Simulation summary

AlIn2I5 in #12 | DFT-r2SCAN | theoretical band gap: 2.82 eV